## wet-etch reaction in which aqueous NH2O⁻ breaks the Ge-Ge bond of germanium modeled as a GeH(GeH3)2-GeH3 cluster, 3 more waters included explicitly, 1 mol dm⁻³ etchant, proceeds directly with no adduct
r2SCAN-D4/SMD//B3LYP-D4 results
remark: this method missed its lab check; no saddle was found, so a constrained structure stands in for it; in ωB97M-V/SMD it lies below a neighboring minimum, so is no barrier from that side
TS1 Gibbs energy minus the sum of the isolated reactant Gibbs energies (Ge-O formation, Ge-Ge scission, T = 25 °C): 88.3 kJ mol⁻¹